* NbSi4C2Ge3 (space group Imm2): r2SCAN average volume per atom 16 Å³/atom
* V4NiGa (space group Cmmm), on the lattice of V4AuGa: r2SCAN density of states N(E) averaged over approximately E_F ± 0.2 eV 1.580 states/eV per atom, free-carrier plasma energy averaged over all directions 3.243 eV, orientation-averaged ρλ product 9.614 10⁻¹⁶ Ω m²
* Ta2CrFe (space group Fm-3m), +2% biaxial strain in the (001) plane: r2SCAN mass density 13.30 g/cm^3, average nearest-neighbor distance 2.671 angstrom, shortest Ta–X distance (X in the first shell) 2.671 angstrom, longest Ta–neighbour distance in the first coordination sphere 2.671 angstrom, out-of-plane strain ε_⊥ for the (001) orientation -0.998 %
* In2Al3GaAs4P2 (space group Cm): HSE06 calculated band gap E_g 1.4 eV